Computed values

formula  case  theory  remark  result
amorphous In2O3  O atom (bonded to 4 In; 2.46 Å from the defect) at interstitial H (charge -1; as a hydroxyl; nearest metals In at 2.6 Å, In at 2.7 Å, In at 2.8 Å, In at 2.8 Å and In at 2.9 Å)  LAK on r2SCAN geometries  such values missed their lab check; a learned potential made the glass; metals trap two of the electrons, and in HSE06 such forms are almost never as stable as charge +1; includes a lasting rearrangement of the glass  nuclear quadrupole coupling constant C_Q of ¹⁷O 3.80 MHz
amorphous Ga-Zn-O with Ga:Zn = 2:1  O atom (bonded to 3 Ga at 1.88 to 1.99 Å), undefected host, quenched structure no. 6  r2SCAN with semicore states  such values missed their lab check; a learned potential made the glass  nuclear quadrupole coupling constant C_Q of ¹⁷O 4.84 MHz
amorphous Ga-Zn-O with Ga:Zn = 5:1  O atom (bonded to 3 Ga; 1.65 Å from the defect) at interstitial H (charge -1; as a hydroxyl; nearest metals Ga at 2.3 Å, Ga at 2.5 Å, Ga at 2.6 Å, Zn at 2.7 Å and Ga at 2.9 Å)  DFT (r2SCAN)  such values missed their lab check; a learned potential made the glass; metals trap two of the electrons  nuclear quadrupole coupling constant C_Q of ¹⁷O 4.00 MHz; electric field gradient asymmetry parameter 0.56
amorphous In-Ga-Zn oxide (In:Ga:Zn = 4:2:3)  O atom (bonded to 1 In, 1 Ga and 1 Zn; 2.85 Å from the defect) at an O vacancy (charge 0; the missing O was bonded to 1 In, 1 Ga and 2 Zn; nearest metals Ga at 1.5 Å, Zn at 1.7 Å, Zn at 2.1 Å, In at 2.4 Å and Zn at 3.4 Å)  HSE06 on r2SCAN geometries  such values missed their lab check; a learned potential made the glass  nuclear quadrupole coupling constant C_Q of ¹⁷O 6.09 MHz